Simulation summary

| Compound | Space group | Functional | Colour parameter L* | a* (CIELAB colour) | CIELAB yellow-blue coordinate b* | Chroma in the CIE L*a*b* colour space |
|---|---|---|---|---|---|---|
| Y2GeSi | Pmc21, #26 | DFT-r2SCAN | 71 | -2 | -2 | 3 |
| Ir2GaAl | Fm-3m | DFT-r2SCAN | 72 | 3 | 2 | 4 |
| Hf5B6 | Cmmm, #65 | DFT-r2SCAN | 71 | 0.00 | 4 | 4 |
| pyrite-type plumbic oxide | - | DFT-r2SCAN | 53 | 0.00 | -1 | 1 |
| TiWCrMn | F-43m | DFT-r2SCAN | 81 | -1 | -3 | 3 |
| Ti2RuIn | P4/mmm, #123 | DFT-r2SCAN | 80 | 2 | 5 | 5 |
| Zr2TiN | Immm, #71 | DFT-r2SCAN | 77 | 0.00 | 4 | 4 |
| Y3Au2Ga4 | C2/m, #12 | DFT-r2SCAN | 78 | 1 | 5 | 5 |